Simulation summary

The band of the O-H stretch of OH bonded to Hf and Si (one mode per cell) at the reacting site after the step O-H* + HfCl4 → O-HfCl3* + HCl on Si(100)-(2×1), with one OH and one H on each dimer, and every OH on the same side of the row (1.2 nm² cell) was studied in PBEsol (remark: the product may have lower forms), where its harmonic frequency equals 3461 cm⁻¹. the elementary step Si₂Cl₆* → SiCl₂SiCl₃* + Cl* on NiSi(111) (Ni/Si termination, Si precoverage 2.6 nm⁻²) (simulation cell of 1.16 nm² in the surface plane) was studied in optB88-vdW//rev-vdW-DF2 (remark: not checked against measurements), where its ΔE of reaction with adsorbates at infinite separation equals -0.92 eV. the reaction NH2* + NH* → NH3* + N* on N/Ti-terminated TiN(100) was studied in r2SCAN+rVV10//rev-vdW-DF2 (remark: the same calculation in rev-vdW-DF2 missed its lab check), where its ΔE‡ from the separately adsorbed reactants equals 1.08 eV. ion-pair production in the gas phase (e + HfOF₂ → HfF₂⁺ + O⁻ + e) was studied in B2GP-PLYP-D3(BJ)//ωB97X-D3(BJ) (remark: not checked against measurements), where its minimum energy thermochemically required for the reaction at 0 K equals 13.22 eV. Within r2SCAN+rVV10//rev-vdW-DF2, the reaction Al(N(CH3)2)* → Al* + N(CH3)2* on Al/Co-terminated CoAl(110) (remark: this method puts whole depositions too far uphill; the slab's lower magnetic state isn't used) is found to have a ΔE of reaction with adsorbates at infinite separation of 0.63 eV. Within rev-vdW-DF2, CH3CHC adsorbed on Mo/N-terminated β-Mo2N(001) is found to have a Bader charge on the adsorbate (net) of -1.04 e, a ΔΦ_ads at an area of 1.08 nm² per adsorbate of -0.07 eV and a highest harmonic vibrational frequency of the adsorbate of 2984 cm⁻¹. Within one-shot HSE06 on r2SCAN+rVV10 orbitals and geometries, an unsupported 6-cation-layer HfO₂ (101) slab cleaved from the tetragonal P42/nmc phase (orientation given for a 3.6 × 3.6 × 5.2 Å bulk cell, uncapped, barium doping in the second cation plane, 1 Ba in place of Hf with 1 oxygen vacancy per 45 Å² cell) (remark: not checked against measurements; the doped film is only metastable) is found to have a solution energy (taking up rock-salt BaO and giving off monoclinic HfO2) of -0.110 eV per Ba. Within ωB97M-V//ωB97X-D3(BJ), gaseous AlCl2(py) (name: dichloro(pyridine)aluminium) (remark: not checked against measurements; a ground state's spin is unsure) is found to have an adiabatic electron affinity EA_ad (anion fragments into a weakly bound complex) of 1.54 eV. the sublimation Ga2(NHtBu)2H4(s) → Ga2(NHtBu)2H4(g) (molecular crystal, space group Pccn, 4 formula units per primitive cell) was studied in r2SCAN-D4//rev-vdW-DF2 (remark: the same calculation in rev-vdW-DF2 missed its lab check on differences between like compounds), where its E_sub (no ZPE or thermal corrections) equals 88.5 kJ/mol, its latent heat of sublimation at 298 K, estimated by subtracting 2RT from the static energy equals 83.5 kJ/mol and its change in D4 dispersion energy on sublimation (static, gas minus crystal) equals 55.0 kJ/mol. Within harmonic transition-state theory on rev-vdW-DF2, dissociation of adsorbed I2 into 2 I adatoms on the Al-terminated Al₃Ti(110) surface (remark: this method missed its lab check on barriers; no saddle, as the path falls straight to the products; a reactant or product has no intact minimum) is found to have a log10 of the backward rate constant in site⁻¹ s⁻¹ at 300 °C and unit coverages of 7.4. B(SiH₃)Cl⁺ formation from gaseous B(SiH₃)Cl₂⁺ by neutral loss of Cl was studied in ωB97M-V//ωB97X-D3(BJ) (remark: not checked against measurements), where its 0 K dissociation energy equals 2.16 eV. Within LAK ΔSCF on r2SCAN geometries, an O atom (of a hydroxyl; neighbours In at 2.22 Å (which has 6 O), In at 2.29 Å (6 O), In at 2.36 Å (7 O); H at 0.971 Å; 0.97 Å from the defect) at interstitial H (charge +1; as a hydroxyl; nearest metals In at 2.7 Å, Ga at 2.7 Å, In at 2.8 Å, In at 2.8 Å and Ga at 3.2 Å) in amorphous In-Ga-Zn oxide (In:Ga:Zn = 4:2:3) (remark: a learned potential made the glass; without the cell's charged background, about 0.2 eV higher per unit of positive charge) is found to have an E_B(O 1s) − ⟨E_B(O 1s, defect-free film)⟩ of 2.13 eV.